Calculated properties

[r²SCAN] In-Ga-O in the amorphous phase (In:Ga at. ratio 3:1), O atom (bonded to 4 In; 2.64 Å from the defect) at an O vacancy holding one H (charge +1; as H on metal; the missing O was bonded to 3 In and 1 Ga; nearest metals In at 2.1 Å, Ga at 2.2 Å, In at 2.2 Å, In at 2.5 Å and In at 3.4 Å) (remark: such values missed their lab check; a learned potential made the glass): nuclear quadrupole coupling constant C_Q of ¹⁷O = 2.24 MHz, quadrupolar asymmetry parameter ηQ = 0.73
[HISS] extra F atom at an interstitial site near the amorphous Al2O3/amorphous InGaZnO4 interface, 0.2 Å deep in the amorphous Al2O3 measured from interface #1, number of Al bonds 2 for charge +1 e and 3 for charge -1 e (remark: one site in one model; includes a wider rearrangement of the stack; involves a charge at which the stack's own anions bond to each other; the defect moves or rebonds away from this site; the same calculation in HSE06 missed its lab check): Hubbard U of the defect level, U_eff, with q = 0 as the middle charge state = -1.23 eV
[HSE06] As vacancy near the Al2O3/GaAs(001) interface with As termination, 6.5 Å into the GaAs from interface 1, the upper As-terminated (001) face of GaAs against Al2O3, at a site bonded to 4 Ga (remark: one site in one model; not converged with the cell's size; this method missed its lab check; includes rebonding): mass-weighted displacement ΔQ between charge states +1 and -1 = 11.0 amu^½ Å
[r2SCAN+rVV10] fully OH-covered Si-face 4H-SiC(0001) surface (one OH on each surface Si), band of the O-H stretch of weakly hydrogen-bonded OH bonded to Si (6 modes per cell) at the reacting site after the step O-H* + MoO2Cl2 → O-MoO2Cl* + HCl, lateral cell size 1.0 nm² (remark: an idealized termination; the product may have lower forms): intensity-weighted band center in the harmonic approximation = 3701 cm⁻¹, harmonic frequency of the deuterated isotopologue (D replacing H) = 2694 cm⁻¹
[transition-state theory on HSE06-D3(BJ)//r2SCAN+rVV10 with a ωB97M-V cluster correction] α-cristobalite SiO2(101) with 4.9 single silanols per nm², reaction O-AlMe2* + tBuOH → O-AlMe(OtBu)* + CH4 (co-reactant's ligand exchange; following O-H* + AlMe3 → O-AlMe2* + CH4; the grafted Al is bonded to one O and one OH of the surface), 1.63 nm² cell (remark: r2SCAN+rVV10 missed its lab check on barriers): base-10 log of the elementary-step rate constant, in s⁻¹, from the adsorbed initial state at 100 °C = 0.8, base-10 log of the elementary-step rate constant, in s⁻¹, from the adsorbed initial state at 200 °C = 3.3, base-10 log of the elementary-step rate constant, in s⁻¹, from the adsorbed initial state at 300 °C = 4.9, base-10 log of the elementary-step rate constant, in s⁻¹, from the adsorbed initial state at 400 °C = 6.1
[r²SCAN] Ga-Zn-O in the amorphous phase (Ga:Zn at. ratio 2:1), O atom (bonded to 2 Ga and 1 Zn; 2.49 Å from the defect) at interstitial H (charge -1; as a hydroxyl; nearest metals Ga at 2.4 Å, Zn at 2.6 Å, Zn at 2.7 Å, Zn at 3.1 Å and Ga at 3.2 Å) (remark: such values missed their lab check; a learned potential made the glass; metals trap two of the electrons; the sign means little, as η is near 1): nuclear quadrupole coupling constant C_Q of ¹⁷O = 5.12 MHz, quadrupolar asymmetry parameter ηQ = 0.91
[r2SCAN on r2SCAN+rVV10 geometries] O-precovered Ru(0001) (0.25 ML, hcp sites, 2×2), C atom (in C6H6, which has no bond to the surface; bonded to H and 2 C; one of 6 alike) of reacted (benzene)(1,3-cyclohexadiene)ruthenium (split into C6H8Ru (on O and Ru) and C6H6 (with no bond to the surface)), coverage 0.99 × 10¹⁴ cm⁻² (remark: other products may be lower): ground-state q_Bader(C) = -0.11 e, spread of initial-state C 1s binding-energy shifts over like sites (maximum minus minimum) = 0.15 eV
[DD-r2SCAN] monoclinic hafnium oxide, complex formed by interstitial hydrogen and sulfur replacing oxygen, most favourable atomic arrangement for each defect charge (remark: not checked against measurements): minimum eigenvalue of the elastic dipole tensor P(q = +3), electron chemical potential at the VBM (positive for a defect that expands the host) = 5.7 eV, P2 (principal elastic dipole components ordered P1 ≤ P2 ≤ P3, positive = expansive), q = +3, EF = E_VBM = 13.8 eV, largest principal value of the elastic dipole tensor in charge state +3 with the Fermi level at the VBM (positive for lattice expansion) = 23.7 eV
[PBEsol ΔSCF on r2SCAN+rVV10 geometries] clean NiSi(010) surface (indexed in Pnma with b as the shortest axis), N atom (bonded to 2 C and Zr; one of 2 alike) of intact adsorbed Zr(NEtMe)4, coverage 0.44 × 10¹⁴ cm⁻² (remark: its lab check passed, but had no case like this; the thin slab distorts; the surface is metastable, as it has a lower form; partly dissociated, with a bond stretched by over 18%): binding energy of the N 1s photoemission line (zero at the Fermi level, calibrated using one measured line) = 398.14 eV
[HSE06 (partly with r2SCAN force constants) + T-matrix and Boltzmann transport] rutile tin dioxide (P4_2/mnm), interstitial nickel, 1 × 10^20 defects per cm^3, each with charge +2 and 2 unpaired electrons, no phonon scattering by free carriers (remark: the same calculation in r2SCAN missed its lab check on dopants that give free carriers; the defect's scattering is probably a little low; leaves out scattering by the defect's spin or reorientation): κL (⊥ c, 300 K) = 28.0 W m⁻¹ K⁻¹, lattice thermal conductivity along the c axis at 300 K = 43.6 W m⁻¹ K⁻¹
[r²SCAN] beta-gallium oxide, complex formed by beryllium replacing gallium and aluminum replacing gallium, charge state -1, at two Ga sites coordinated by 6 O at 1.94–2.07 Å and 4 O at 1.84–1.87 Å, respectively (remark: such values missed their lab check, which had only other elements): initial-state EB(defective) − EB(pristine) for Ga 2p, averaged over 2 atoms 2.6 Å from the defect center = -0.42 eV, Ga 2p binding energy shift relative to defect-free bulk in the initial-state approximation (single atom 2.7 Å from the defect centre) = -0.40 eV, Ga 2p binding energy shift relative to defect-free bulk in the initial-state approximation (single atom 4.0 Å from the defect centre) = -0.42 eV, Ga 2p binding energy shift relative to defect-free bulk in the initial-state approximation (single atom 4.1 Å from the defect centre) = -0.22 eV
[r2SCAN ΔSCF on HSE06 geometries] GeO2/Ge(001) stack, Ge atom (bonded to 3 O at 1.75 to 1.77 Å and 1 Ge at 2.51 Å; 1.4 Å from the defect's centre; 2.9 Å into the amorphous GeO2 from the interface) at an O vacancy (charge 0; 1.5 Å into the amorphous GeO2 from the interface) in a stack (remark: atoms' shifts narrowly missed their lab check; one small model of the interface; includes this model's interface dipole): binding-energy shift of the Ge 2p photoemission line from its mean position in the defect-free Ge interior = 1.35 eV
[LDA] monoclinic-phase ZrO2 (P21/c) with 1.56% of anion sites occupied by N and 1.56% by H, variable-cell relaxation to zero stress, Zr32O62NH supercell (remark: not checked against measurements): total energy relative to the ferroelectric orthorhombic phase (Pca21) = -46.3 meV per formula unit
[r²SCAN] Ag3Sn (Pmmn), D0ₐ-type (b < c < a), uniaxial tensile stress along [001]: relative change in volume ΔV/V0 under 13.8% tensile strain = 4.7 %, relative change in volume ΔV/V0 under 15% tensile strain = 5.1 %
[r²SCAN] titanium aluminide (P4/mmm), L10 phase, relaxed tension in the [101] direction (remark: run without spin, though a magnetic state lies lower at the highest stress): stored elastic energy at 1% elongation = 1.1 meV per atom, stored elastic energy at 2.5% elongation = 6.2 meV per atom, stored elastic energy at 5% elongation = 22.1 meV per atom, stored elastic energy at 7.5% elongation = 45.3 meV per atom, stored elastic energy at 10% elongation = 74.0 meV per atom, stored elastic energy at 12.5% elongation = 106.0 meV per atom
[HSE06 + one-dimensional multiphonon theory] zinc-blende InP (F-43m), In on P's site, net spin 0 μB at charge +4 and 1 μB at charge +3 (remark: one charge is never the lowest (negative U); the carrier changes its orbital on the way; from an extrapolated curve; other routes probably dominate; such values missed their lab check badly, and real capture can be far faster): electron-capture cross section of the +4 charge state at 300 K, direct multiphonon process = 3.4e-20 cm², electron-capture cross section of the +4 charge state at 150 K, direct multiphonon process = 3.6e-21 cm², electron-capture cross section of the +4 charge state at 450 K, direct multiphonon process = 7.5e-20 cm², direct multiphonon rate coefficient for electron capture at T = 300 K into the defect with initial charge q = +4 = 1.4e-12 cm³/s, thermal activation energy of σn near 300 K, electron capture at q = +4 = 0.06 eV